{"compound": "nickel monosilicide", "space_group": "Pnma", "system": "freestanding [010]-oriented nanowire, 1.65 nm in diameter,, 60 atoms per repeat, as Ni30Si30, 300 K, current along the wire", "method": "DFT-r2SCAN", "remark": "not checked against measurements; partly reconstructed from the ideal cut", "conductance in the ballistic limit (Fermi energy shifted by -0.2 eV) [G₀]": 16.1, "conductance in the ballistic limit (Fermi energy shifted by -0.1 eV) [G₀]": 16.1, "conductance in the ballistic limit (Fermi energy shifted by +0.1 eV) [G₀]": 14.4, "conductance in the ballistic limit (Fermi energy shifted by +0.2 eV) [G₀]": 12.5}
{"compound": "tantalum arsenide", "space_group": "I41md", "system": "freestanding [110]-oriented nanowire, 0.43 nm in diameter,, 4 atoms per repeat, as Ta2As2, 300 K, current along the wire", "method": "PBEsol on rescaled r²SCAN geometries", "remark": "not checked against measurements", "conductance in the ballistic limit (Fermi energy shifted by -0.2 eV) [G₀]": 1.97, "conductance in the ballistic limit (Fermi energy shifted by -0.1 eV) [G₀]": 1.93, "conductance in the ballistic limit (Fermi energy shifted by +0.1 eV) [G₀]": 2.00, "conductance in the ballistic limit (Fermi energy shifted by +0.2 eV) [G₀]": 2.00}
{"compound": "molybdenum disilicide", "space_group": "I4/mmm", "system": "freestanding [110]-oriented nanowire, 0.47 nm in diameter,, 6 atoms per repeat, as Mo2Si4, 300 K, current along the wire", "method": "DFT-r2SCAN", "remark": "not checked against measurements; partly reconstructed from the ideal cut; magnetic here, unlike the bulk, perhaps spuriously; functionals differ widely on its moments; its moments gain little, and may vanish with more k-points; very sensitive to the Fermi level", "ballistic Landauer conductance [G₀]": 0.796, "Sharvin conductance per unit cross section GSh/A [×10¹⁵ S/m²]": 0.348, "ballistic conductance per unit area relative to bulk": 3.09, "electrical conductivity normalized to the bulk value for the same constant relaxation time": 1.67, "relative contribution of the higher-conductance spin channel to the ballistic conductance [%]": 50}
{"compound": "CoAl", "space_group": "Pm-3m", "system": "free-standing 0.45 nm diameter [100] nanowire, 4 atoms per repeat, as Al2Co2, 300 K, current along the wire", "method": "RPBE on rescaled PBEsol geometries", "remark": "not checked against measurements", "conductance in the ballistic limit (Fermi energy shifted by -0.2 eV) [G₀]": 3.36, "conductance in the ballistic limit (Fermi energy shifted by -0.1 eV) [G₀]": 3.06, "conductance in the ballistic limit (Fermi energy shifted by +0.1 eV) [G₀]": 2.65, "conductance in the ballistic limit (Fermi energy shifted by +0.2 eV) [G₀]": 3.32}
{"compound": "nickel disilicide", "space_group": "Fm-3m", "system": "freestanding [100]-oriented nanowire, 1.66 nm in diameter,, 90 atoms per repeat, as Ni30Si60, 300 K, current along the wire", "method": "DFT-r2SCAN", "remark": "not checked against measurements; the k-mesh may miscount a channel", "ballistic Landauer conductance [G₀]": 9.60, "Sharvin conductance per unit cross section GSh/A [×10¹⁵ S/m²]": 0.342, "ballistic conductance per unit area relative to bulk": 0.655, "electrical conductivity normalized to the bulk value for the same constant relaxation time": 0.290}
{"compound": "platinum", "space_group": "Fm-3m", "system": "freestanding [111]-oriented nanowire, 1.25 nm in diameter,, 55 atoms per repeat, 300 K, current along the wire", "method": "DFT-PBEsol", "remark": "not checked against measurements", "conductance in the ballistic limit (Fermi energy shifted by -0.2 eV) [G₀]": 10.6, "conductance in the ballistic limit (Fermi energy shifted by -0.1 eV) [G₀]": 9.06, "conductance in the ballistic limit (Fermi energy shifted by +0.1 eV) [G₀]": 7.77, "conductance in the ballistic limit (Fermi energy shifted by +0.2 eV) [G₀]": 6.71}
{"compound": "palladium silicide", "space_group": "P-62m", "system": "freestanding [2-1-10]-oriented nanowire, 0.58 nm in diameter,, 12 atoms per repeat, as Pd8Si4, 300 K, current along the wire", "method": "PBEsol + non-self-consistent spin-orbit coupling on rescaled r²SCAN geometries", "remark": "not checked against measurements; partly reconstructed from the ideal cut", "conductance in the ballistic limit (Fermi energy shifted by -0.2 eV) [G₀]": 0.775, "conductance in the ballistic limit (Fermi energy shifted by -0.1 eV) [G₀]": 1.64, "conductance in the ballistic limit (Fermi energy shifted by +0.1 eV) [G₀]": 1.67, "conductance in the ballistic limit (Fermi energy shifted by +0.2 eV) [G₀]": 1.07}
{"compound": "ruthenium aluminide", "space_group": "Pm-3m", "system": "freestanding [111]-oriented nanowire, 0.57 nm in diameter,, 10 atoms per repeat, as Al5Ru5, 300 K, current along the wire", "method": "RPBE on rescaled r²SCAN geometries", "remark": "not checked against measurements", "conductance in the ballistic limit (Fermi energy shifted by -0.2 eV) [G₀]": 2.15, "conductance in the ballistic limit (Fermi energy shifted by -0.1 eV) [G₀]": 2.21, "conductance in the ballistic limit (Fermi energy shifted by +0.1 eV) [G₀]": 1.65, "conductance in the ballistic limit (Fermi energy shifted by +0.2 eV) [G₀]": 3.10}
{"compound": "rhodium", "space_group": "Fm-3m", "system": "freestanding [100]-oriented nanowire, 0.43 nm in diameter,, 4 atoms per repeat, 300 K, current along the wire", "method": "DFT-r2SCAN", "remark": "not checked against measurements; magnetic here, unlike the bulk, perhaps spuriously", "ballistic Landauer conductance [G₀]": 3.56, "Sharvin conductance per unit cross section GSh/A [×10¹⁵ S/m²]": 1.90, "ballistic conductance per unit area relative to bulk": 0.801, "electrical conductivity normalized to the bulk value for the same constant relaxation time": 0.607, "relative contribution of the majority spin channel to the total ballistic conductance [%]": 44}
{"compound": "zirconium nitride", "space_group": "Fm-3m", "system": "freestanding [111]-oriented nanowire, 0.44 nm in diameter,, 10 atoms per repeat, as Zr5N5, 300 K, current along the wire", "method": "RPBE on rescaled r²SCAN geometries", "remark": "not checked against measurements", "conductance in the ballistic limit (Fermi energy shifted by -0.2 eV) [G₀]": 0.329, "conductance in the ballistic limit (Fermi energy shifted by -0.1 eV) [G₀]": 0.0449, "conductance in the ballistic limit (Fermi energy shifted by +0.1 eV) [G₀]": 0.0294, "conductance in the ballistic limit (Fermi energy shifted by +0.2 eV) [G₀]": 0.359}
{"compound": "WC", "space_group": "P-6m2", "system": "free-standing 1.21 nm diameter [2-1-10] nanowire, 32 atoms per repeat, as W16C16, 300 K, current along the wire", "method": "PBEsol + non-self-consistent spin-orbit coupling on rescaled r²SCAN geometries", "remark": "not checked against measurements; functionals differ widely on its moments; its moments gain little, and may vanish with more k-points; run without spin, though it may be magnetic", "ballistic Landauer conductance [G₀]": 6.83, "Sharvin conductance per unit cross section GSh/A [×10¹⁵ S/m²]": 0.466, "ballistic conductance per unit area relative to bulk": 1.56, "electrical conductivity normalized to the bulk value for the same constant relaxation time": 1.08}
{"compound": "copper", "space_group": "Fm-3m", "system": "freestanding [110]-oriented nanowire, 0.48 nm in diameter,, 4 atoms per repeat, 300 K, current along the wire", "method": "PBEsol on rescaled r²SCAN geometries", "remark": "not checked against measurements", "ballistic Landauer conductance [G₀]": 3.00, "Sharvin conductance per unit cross section GSh/A [×10¹⁵ S/m²]": 1.29, "ballistic conductance per unit area relative to bulk": 1.09, "electrical conductivity normalized to the bulk value for the same constant relaxation time": 1.12}